Calculated properties

Q: What does r2SCAN meta-GGA give for Mn2CrB4 (Immm, No. 71)?
A: The zz component of the Cr electric-field-gradient tensor in its principal axis system is -2.29 ×10²¹ V/m², the asymmetry parameter η of the Cr EFG tensor is 0.69, the Cr quadrupolar coupling constant C_Q (absolute value) is 8.31 MHz, the Cr NQR frequency ν_NQR (highest line) is 4.47 MHz, the zz component of the Mn electric-field-gradient tensor in its principal axis system is -0.65 ×10²¹ V/m² and the asymmetry parameter η of the Mn EFG tensor is 0.40.

Task: estimate the r2SCAN meta-GGA result for Cu4LaCaSi2 (P-6m2, No. 187).
Answer: zz component of the Ca electric-field-gradient tensor in its principal axis system -2.13 ×10²¹ V/m², asymmetry parameter η of the Ca EFG tensor 0.00, Ca quadrupolar coupling constant C_Q (absolute value) 2.10 MHz, Ca NQR frequency ν_NQR (highest line) 0.451 MHz, zz component of the La electric-field-gradient tensor in its principal axis system -8.19 ×10²¹ V/m² and asymmetry parameter η of the La EFG tensor 0.00